DFT results

Formula  System  Theory  Remark  Result
Cu (111), bare  reaction RuO4 → RuO3* + O* at a full inhibitor layer of butyl(dimethylamino)dimethylsilane (bound by SiMe2(nBu)(NMe2) → SiC8H20N* + ½ H2; 1.3 per nm²), less one molecule per cell,, A = 1.48 nm² per cell  r2SCAN+rVV10  -  reacting Ru-O distance at the transition state 2.66 Å; reacting Ru-Cu distance at the transition state 2.58 Å; reacting O-Cu distance at the transition state 1.87 Å
a-SiO2 (4.1 OH/nm²)  reaction O-[C5H10F3Si]* + MoCl5 → O-MoCl4* + [C5H10F3Si]Cl at a full inhibitor layer of (dimethylamino)dimethyl(3,3,3-trifluoropropyl)silane (bound by SiMe2(C2H4CF3)(NMe2) + H* → SiC5H10F3* + C2H7N; 2.1 per nm²), less one molecule per cell,, surface cell area 1.45 nm², p = 10 Pa  transition-state theory on optB88-vdW//r2SCAN+rVV10  not checked against measurements; one patch of a glass that a learned potential made; the slab has a lower form; with estimated vibrations  log10 of the rate constant of the reaction from the adsorbed state in s⁻¹ (400 °C) -4.2
a-HfO2 (6.7 OH/nm²)  inhibitor layer of butylsilane (bound by SiH3(nBu) + H* → SiC4H11* + H2), 1.19 nm² supercell, coverage of 0.8 molecules/nm²  r2SCAN+rVV10  one patch of a glass that a learned potential made; this layer may not form  fraction of the surface covered by the molecules' van der Waals spheres 0.31; diameter of the widest opening 7.4 Å; mean height of the molecules' top atoms above the surface 3.4 Å
(110) face of tungsten with a half monolayer of atomic oxygen adsorbed in threefold hollow positions (2×1 periodicity)  reaction Hf(NMe2)4 → C8H23HfN4* + H* (by C-H scission, on the surface's metal atoms; Hf(NMe2)4 = tetrakis(dimethylamido)hafnium) at a full inhibitor layer of aniline (bound by aniline → C6H6N* + ½ H2; 3.5 per nm²), surface cell area 1.70 nm², p = 10 Pa  transition-state theory on r2SCAN+rVV10  not checked against measurements; a product has no bond to the surface, and might desorb; assumes that the H is carried off; with estimated vibrations  log10 of the net rate per site in s⁻¹, ignoring competing reactions (150 °C) -20.9; log10 of the net rate per site in s⁻¹, ignoring competing reactions (250 °C) -18.3; log10 of the net rate per site in s⁻¹, ignoring competing reactions (350 °C) -16.5
Ru (0001), bare  reaction Si(NCO)4 → Si(NCO)3* + NCO*, A = 1.01 nm² per cell  rev-vdW-DF2//r2SCAN+rVV10  not checked against measurements  reaction energy (from the separated reactants to the adsorbed products, with the surface annealed) -2.11 eV
clean (100)-oriented TiN surface  reaction [C6H6N]* + Ru(cymene)(chd) → [C6H6N]Ru(cymene)* + chd (Ru(cymene)(chd) = (1,3-cyclohexadiene)(p-cymene)ruthenium) at a full inhibitor layer of aniline (bound by aniline → C6H6N* + ½ H2; 4.5 per nm²), A = 1.78 nm² per cell  r2SCAN+rVV10  not checked against measurements; from a constrained structure, not a true saddle  transition-state energy (relative to the separated reactants) 5.77 eV; activation barrier (from the adsorbed state) 6.39 eV